Calculated properties

- Ge(100)-(2×1), with one SH and one H on each dimer, and every SH on the same side of the row, reaction S-H* + TiCl4 → S-TiCl3* + HCl (first ligand exchange), 1.28 nm² cell: transition-state theory on HSE06-D3(BJ)//r2SCAN+rVV10 with a ωB97M-V cluster correction (remark: r2SCAN+rVV10 missed its lab check on barriers) log10 of the rate of crossing the barrier in s⁻¹ (from the gas at 1 Torr, per free site, 100 °C) -4.6, log10 of the rate of crossing the barrier in s⁻¹ (from the gas at 1 Torr, per free site, 200 °C) -3.5, log10 of the rate of crossing the barrier in s⁻¹ (from the gas at 1 Torr, per free site, 300 °C) -2.8, log10 of the rate of crossing the barrier in s⁻¹ (from the gas at 1 Torr, per free site, 400 °C) -2.2, log10 of the rate constant of crossing the barrier in s⁻¹ (from the adsorbed state, 100 °C) 0.6, log10 of the rate constant of crossing the barrier in s⁻¹ (from the adsorbed state, 200 °C) 3.2